{"compound": "XeF₂ adsorbed on the clean Cu(100) surface", "system": "coverage 0.99 per nm², reacted: split into Xe (on Cu) and 2 × F (on Cu), 2 Xe-F bonds opened", "method": "vdW-DF2", "shortest bond from adsorbate F to surface Cu [Å]": 2.00}